First-principles data

formula & symmetry & case & functional & remark & highest optical phonon frequency at Γ [cm⁻¹] \\
\hline
TiAlO3 & #148 & - & GGA-PBEsol & without LO-TO splitting & 714 \\
1T-VSe2 & P-3m1 & - & r²SCAN+D3(BJ) & without LO-TO splitting & 317 \\
Nb3Ru & Fm-3m & - & AM05 & without LO-TO splitting & 240 \\
Hg$_{3}$SSe$_{2}$ & C2/c & - & GGA-PBEsol & without LO-TO splitting & 314 \\
Sc$_{3}$In$_{3}$Ga$_{2}$N$_{8}$ (scandium indium gallium nitride) & P2/m & (010) biaxial strain, ε = -1.2% & GGA-PBEsol & without LO-TO splitting & 642 \\
Al$_{3}$B$_{3}$As$_{4}$Sb$_{2}$ & P3m1 & - & r²SCAN & without LO-TO splitting & 618 \\
Sc$_{3}$Cu$_{3}$SiSe$_{8}$ & P$\bar{4}$ & under biaxial strain of -3.6% in the (001) plane, other dimensions fixed & r²SCAN & without LO-TO splitting & 425 \\
CdHg2SeTe2 & I-4m2 & - & PET-OMAD-S (machine-learned potential) & without LO-TO splitting & 156 \\